Crystal & Symmetry & System & Functional & Remark & Result \\
\hline
HgZn$_{7}$Se$_{4}$S$_{4}$ & Pm & (001)-plane biaxial strain: +2%, cell clamped out of plane & GGA-PBE & - & mean distance to the nearest neighbour 2.434 Å; shortest distance from Se to its first shell of neighbours 2.496 Å; longest distance from Se to its first shell of neighbours 2.682 Å \\
InAlP$_{2}$ & P3m1 & - & r²SCAN & - & hole mass (harmonic mean over directions) 0.337 m_e; shear modulus (Hill average) 41.24 GPa; Young's modulus (Hill average) 105.3 GPa; elastic constant C11 137.1 GPa; elastic constant C12 54.27 GPa \\
SbB$_{5}$P$_{6}$ & Amm2 & - & GFN1-xTB (tight binding) & - & density of states within about 0.4 eV of the Fermi level 0.235 states/eV per atom \\
WO$_{2}$ & Fm$\bar{3}$m & - & r²SCAN & doubtful: it includes the strain energy of another functional's geometry & energy relative to the P63/mmc structure 535.3 meV/atom \\
SnSiO$_{4}$ & R$\bar{3}$m & - & r²SCAN & doubtful: it includes the strain energy of another functional's geometry & energy of formation -2.02 eV/atom \\
TaMoN2 & P-3m1 & - & MACE-MPA-0 (machine-learned potential) & - & elastic constant C44 141.9 GPa; Poisson's ratio (Hill average) 0.314; longitudinal speed of sound in a polycrystal 7.017 km/s; transverse speed of sound in a polycrystal 3.657 km/s; elastic Debye temperature 555.9 K \\
BiSbTe3 & - & sheet & GGA-PBE & - & ionization energy 5.09 eV \\
PtAu & P$\bar{6}$m2 & - & RPBE & - & longitudinal speed of sound in a polycrystal 3.604 km/s; transverse speed of sound in a polycrystal 1.635 km/s; elastic Debye temperature 212.7 K \\